r2SCAN+rVV10 gives EtOH adsorbed on bare AlN(10-10) (coverage 1.08 per nm², intact) (remark: at best metastable, as a reacted form is lower in r2SCAN+rVV10) a length of the shortest adsorbate-to-surface O-Al bond of 1.90 Å, a largest Δr(C–O) upon adsorption of 0.037 Å and a largest Δr(O–H) upon adsorption of 0.013 Å.
r2SCAN+rVV10 predicts that Si(OEt)4 adsorbed on amorphous Al2O3 with 7.2 F per nm² (coverage 0.45 per nm², intact) (remark: one small patch, and a learned potential made the glass; the surface is metastable, as it has a lower form) has a length of the shortest adsorbate-to-surface O-Al bond of 1.95 Å, a largest Δr(C–O) upon adsorption of 0.069 Å, a largest Δr(Si–O) upon adsorption of 0.054 Å and a largest change in C–C bond distance upon adsorption of -0.013 Å.